Computed values

We ran HSE06 on r2SCAN geometries on a Ga atom (bonded to 5 O; 3.60 Å from the defect) at an O vacancy holding one H (charge -1; as H on metal; the missing O was bonded to 2 In and 2 Zn; nearest metals Zn at 1.6 Å, Zn at 2.2 Å, In at 2.3 Å, In at 2.6 Å and Zn at 3.1 Å) in amorphous InGaZnO4 (a-InGaZnO4) (remark: such values missed their lab check; a learned potential made the glass; it may ionize in a larger cell; metals trap two of the electrons, and in HSE06 such forms are almost never as stable as charge +1; includes a lasting rearrangement of the glass) and found that its ⁷¹Ga quadrupole coupling constant (C_Q) is 14.5 MHz. When adsorbed SiHI2 on Ni–Si-terminated NiSi(010) (lattice constants ordered b < a < c) is calculated with rev-vdW-DF2 (remark: a bond is so stretched that an adsorbate may be little more than its pieces; some starts fell apart, so it may be short-lived), the shortest I–Ni bond length between adsorbate and surface is 2.61 angstrom, the shortest Si–Ni bond length between adsorbate and surface is 2.18 angstrom, the shortest I–Si bond length between adsorbate and surface is 2.85 angstrom, the Si-H bond length of the adsorbed species is 1.50 angstrom and the Si-I bond length of the adsorbed species is 2.62 angstrom. When the gas-phase protolysis Ir(EtCp)(cod) + HCl → Ir(cod)Cl + EtCpH (EtCpH: 1-ethylcyclopentadiene, cod: 1,5-cyclooctadiene) is calculated with PBE0-D3(BJ)//ωB97X-D3(BJ) (remark: the same calculation in ωB97M-V missed its lab check on activation energies; the saddle lies below the separated products), the activation enthalpy ΔH‡ at 298 K for the singlet pathway from isolated reactants is 85.9 kJ mol⁻¹. When the process CH3C(O)OOH + GeH2F(SiH3) → CH3COOH + GeHF(OH)(SiH3) in the aqueous phase (1 M undissociated species in pure water, implicit solvent only) is calculated with r2SCAN-D4/SMD//B3LYP-D4 (remark: checked against only a few measurements), the ΔG at 25 °C is -369.7 kJ mol⁻¹. We ran HISS on a native N interstitial in wurtzite gallium nitride (spin magnetic moments of 1 and 0 μB in charge states 0 and -1, respectively) (remark: such values missed their lab check) and found that its vertical photoluminescence energy for electron capture at charge 0 is 0.26 eV, its vertical excitation energy from the defect level to the CBM, initial charge state -1 is 1.83 eV, its vertical luminescence energy for valence-band hole capture, initial defect charge -1 is 2.23 eV and its vertical photoionisation energy for hole release from charge state 0 is 3.79 eV. We ran RPBE//rev-vdW-DF2 on C2 dissociation (C2* → 2 C*) over Ir(111) (remark: not checked against measurements) and found that its ΔE_r (each adsorbed species calculated separately) is -0.87 eV. We ran rev-vdW-DF2 on acetic acid adsorbed on bare CoSi2(111), ending in a Si-Co-Si trilayer (adsorbed without dissociation, 0.91/nm²) (remark: at best metastable, as a reacted form is lower in r2SCAN+rVV10) and found that its shortest bond from adsorbate O to surface Si is 1.84 angstrom. We ran rev-vdW-DF2//r2SCAN+rVV10 on the reaction O-[C2H6ClSi]* + MoO2Cl2 → O-MoO2Cl* + [C2H6ClSi]Cl at a full inhibitor layer of dichlorodimethylsilane (bound by SiMe2Cl2 + H* → SiC2H6Cl* + HCl; 3.6 per nm²) on amorphous Al2O3 with 7.2 OH per nm² (1.11 nm² cell) (remark: not checked against measurements; one patch of a glass that a learned potential made; the slab has a lower form) and found that its apparent activation energy relative to the separated reactants is 1.73 eV, its surface reaction barrier starting from the adsorbed state is 2.11 eV, its adsorbed-product state energy with respect to the isolated reactants is 1.20 eV and its ΔE_rxn (separated reactants → separated products) is 0.04 eV.